## HfZrLiCuSn4 (Pmm2)
GGA-PBEsol results
energy of formation: -0.38 eV per atom

## PbZn5Se6 (P3m1)
GGA-PBEsol results
volume: 24.4 Å³ per atom

## LiYTi2O6 (R3), uniaxial [11-20] strain of -0.5%
r²SCAN results
energy relative to the unstrained cell: 0.197 meV/atom
uniaxial stress, positive in tension: -0.968 GPa

## CaMgTeSO8 (P3m1)
HSE results
computed smallest direct gap: 4.685 eV

## NiSiS (Pca21), lattice parameters set to PtSiS values
MS-B86bl results
hole mass (harmonic mean over directions): 0.410 m_e

## HfZrTiSe6 (Cm), uniaxial [100] strain of +2%
HSE06+D3 results
volume: 24.8 Å³ per atom

## Nb3W2Mo4 (P-3m1)
MACE-MPA-0 (machine-learned potential) results
energy of formation: -0.10 eV per atom

## Pb7STe6 (R-3m)
PET-OMAD-S (machine-learned potential) results
energy of formation: -0.39 eV per atom

## Fe4Ag3Pt2 (Imm2)
GGA-PBEsol results
energy of formation: 0.14 eV per atom

## Sr4GeS5 (I4/m)
GGA-PBEsol results
volume: 25.3 Å³ per atom

## Nb3Ru4Cu (I4/mmm)
HSE results
remark: doubtful: it includes the strain energy of another functional's geometry
energy of formation: -0.41 eV per atom

## W3MoSi2 (Fmm2), uniaxial [100] strain of -2%
GGA-PBEsol results
density of states within about 0.2 eV of the Fermi level: 0.617 states/eV per atom
energy relative to the unstrained cell: 6.327 meV/atom
uniaxial stress, positive in tension: -6.893 GPa

## chalcopyrite ZnGeAs2, under biaxial strain of +3% in the (100) plane, other dimensions fixed
GGA-PBEsol results
energy relative to the unstrained cell: 16.41 meV/atom
mean in-plane stress, positive in tension: 4.008 GPa

## MgCoPt2B (P4/mmm), lattice parameters set to MgCoNi2B values
r²SCAN results
remark: doubtful: the average over energy may be far from the value at the Fermi level itself, and can even change the other way
density of states within about 0.2 eV of the Fermi level: 0.185 states/eV per atom

## Ag2FeSe2O6 (R-3m)
PBEsol+SOC results
remark: not the ground state
net moment: 0.37 μB per atom

## NbW5Mo6 (Immm)
PET-OMat-S (machine-learned potential) results
shear modulus (Hill average): 124.4 GPa
Young's modulus (Hill average): 322.5 GPa
Poisson's ratio (Hill average): 0.296
longitudinal speed of sound in a polycrystal: 5.615 km/s
transverse speed of sound in a polycrystal: 3.022 km/s
elastic Debye temperature: 397.5 K

## Ni2S3 (R-3), lattice parameters set to Ni2Se3 values
r²SCAN+rVV10 results
density of states within about 0.2 eV of the Fermi level: 0.634 states/eV per atom

## GeC2As4 (Pn-3m)
r²SCAN results
density: 1.269 g/cm³
mean distance to the nearest neighbour: 1.870 Å
lattice constant a: 10.12 Å
mean distance from the As site to its first shell of neighbours: 1.742 Å

## B5AlN4P2 (R3)
GGA-PBEsol results
hole mass (harmonic mean over directions): 0.748 m_e

## ScNbMnFe (F-43m)
GGA-PBEsol results
density of states within about 0.4 eV of the Fermi level: 1.001 states/eV per atom
spin polarisation near the Fermi level: -23.70 %
largest spin moment on one atom: 0.368 μB

## Ti2CrIr2NiGa2 (P-4m2)
LDA (VWN) results
net moment: 0.12 μB per atom

## Ti3S3SeTe2 (Cm)
TM results
remark: doubtful: it includes the strain energy of another functional's geometry
energy of formation: -1.04 eV per atom

## PbHg2STe2 (Imm2)
mBEEF results
remark: doubtful
mean electron mass: 0.53 electron masses

## K2SnAs2 (Ibam), uniaxial [010] strain of -0.8%
r²SCAN results
volume: 33.9 Å³ per atom

## Mg3Zn4Si2 (P-62m)
HSEsol+SOC results
volume: 16.6 Å³ per atom

## Zr2IrRu3 (R-3m), (0001)-plane biaxial strain: +1.5%
HSEsol results
remark: doubtful: the average over energy may be far from the value at the Fermi level itself, and can even change the other way
density of states within about 0.2 eV of the Fermi level: 0.665 states/eV per atom

## Mg6SnO8 (Fm-3m)
vdW-DF-cx results
energy of formation: -2.74 eV per atom

## RbCuInF6 (P-31m)
GGA-PBEsol results
density of states within about 0.4 eV of the Fermi level: 0.270 states/eV per atom
spin polarisation near the Fermi level: -75.20 %
largest spin moment on one atom: 0.803 μB
energy relative to the P312 order: 90.74 meV/atom

## NaNbS2 (P-6m2), -1% biaxial strain in the (0001) plane
HSE results
computed smallest direct gap: 1.980 eV
hole mass (harmonic mean over directions): 0.616 m_e
energy relative to the unstrained cell: 2.445 meV/atom
mean in-plane stress, positive in tension: -2.240 GPa

## BeHgCdS3 (Imm2)
HSE results
computed smallest direct gap: 1.936 eV
median energy of the optical transitions: 6.802 eV

## Sn5STe4 (Imm2), on the lattice of Ge5STe4
DFT-LDA results
density of states within about 0.2 eV of the Fermi level: 0.154 states/eV per atom

## Cu2HgSnS4 (I-42m)
r²SCAN-L results
energy of formation: -0.37 eV per atom